First-principles data

At the HSE06 level, BaSnF4 (No. 38) (remark: doubtful: it includes the strain energy of another functional's geometry) shows a formation energy per atom of -3.15 eV atom⁻¹.
According to HSE06, HfLu2Au (No. 123) has a lowest zone-centre optic mode frequency (negative when imaginary) of 72.40 1/cm.
At the PBEsol level, SrMg2As2O8 (No. 148) shows an elastic stiffness c13 of 37.02 GPa, an elastic stiffness c33 of 61.14 GPa, an elastic stiffness c44 of 42.32 GPa, a Hill-averaged Poisson ratio of 0.233, a longitudinal acoustic velocity (polycrystalline average) of 5.368 km s⁻¹ and a transverse wave speed cT in a polycrystalline solid of 3.167 km s⁻¹.
According to HSE06, LuAg2In (Fm-3m) (on the lattice of ScAg2In) has a density of states N(E) averaged over approximately EF ± 0.2 eV of 0.246 states/eV per atom and an average Fermi velocity of 9.462 10⁵ m/s.
At the PBEsol level, ScIrFeGa (No. 216) shows a density of states N(E) averaged over approximately EF ± 0.2 eV of 1.086 states/eV per atom, an average Fermi velocity of 1.871 10⁵ m/s, a spin polarisation near the Fermi level of -82.07 %, an arithmetic mean of the Voigt and Reuss shear moduli of 76.81 GPa, a VRH-averaged elastic modulus E of 202.2 GPa and an elastic stiffness c11 of 258.0 GPa.
According to r²SCAN, Au3In2GaO6 (No. 12) has an avg. NN distance at the Au site (2 neighbors) of 2.062 Å.
At the HISS level, Y2IrNiB2N2 (No. 115) shows a density of states N(E) averaged over approximately EF ± 0.2 eV of 0.273 states/eV per atom.
According to rev-vdW-DF2, ordered Al0.75Ga0.25Te0.25Se0.5S0.25 (No. 6) has an orientationally averaged effective hole mass (harmonic average) of 0.452 m0.
According to PBEsol, Zr2WV3 (No. 166) (constrained to the Zr2WMo3 lattice) (remark: doubtful) has an electrical resistivity at 300 K of 91.8 μΩ·cm.
At the PBEsol level, NaCuC2 (No. 123) (-1% uniaxial strain parallel to [100]) shows a calculated smallest direct gap of 0.882 eV.
According to r²SCAN, SrCu3O4 (No. 65) (-1% uniaxial strain parallel to [010]) has a magnetic moment per atom of 0.12 μB per atom.
According to PBEsol, AuBiS2 (No. 166) (+1.5% (0001) biaxial strain, out-of-plane dimension fixed) has a lowest zone-centre optic mode frequency (negative when imaginary) of 41.47 1/cm, a ⟨ε∞⟩ of 9.849 and a zero-frequency electronic refractive index (directional average) of 3.138.
According to r²SCAN, TiRuAl2 (Fm-3m) has a density of states N(E) averaged over approximately EF ± 0.2 eV of 0.991 states/eV per atom, an average Fermi velocity of 2.598 10⁵ m/s, a spin polarisation near the Fermi level of 76.56 % and a largest local spin magnetic moment μ_spin of 0.552 μB.
At the r2SCAN-L level, ordered Mg0.75Zn0.25O (No. 187) shows a mean atomic volume of 11.1 A^3/atom.
According to LDA, Ca3InO (No. 221) (at a pressure of 6 GPa) has a calculated band gap of 0.00 eV.
According to LDA, HfPt2Ni (P4/mmm) has a mean atomic volume of 14.4 A^3/atom.
At the MACE-MPA-0+D3(BJ) (machine-learned potential) level, LiInS2 (No. 166) shows a bulk modulus of 66 GPa.
According to WC, HgGa4Sb4S (R3m) (remark: doubtful: it includes the strain energy of another functional's geometry) has a formation energy per atom of -0.18 eV atom⁻¹.
At the PBEsol level, Sc6ZnHg2Al3 (Cmmm) shows a bulk modulus of 84 GPa.
At the PBEsol level, Bi2S3 (No. 167) (+1.6% uniaxial strain parallel to [0001]) shows a lowest zone-centre optic mode frequency (negative when imaginary) of 43.35 1/cm.
At the SevenNet-l3i5 (machine-learned potential) level, Ti2NiSi (No. 123) (remark: without LO-TO splitting) shows an ω_max(Γ) of 403 1/cm.
According to PET-OMAD-S (machine-learned potential), ZnAlAsSe (R3m) (-0.5% biaxial strain in the (0001) plane) has a strain energy of 0.501 meV atom⁻¹ and a mean in-plane stress (negative in compression) of -0.708 GPa.
According to LDA, Fe2Co (No. 139) (at a pressure of 4 GPa) has a magnetic moment per atom of 2.28 μB per atom.
According to r²SCAN, ordered In0.75Al0.25P0.75As0.25 (No. 38) (ε_biax = -1.2% in the (010) plane) (remark: without LO-TO splitting) has an ω_max(Γ) of 403 1/cm.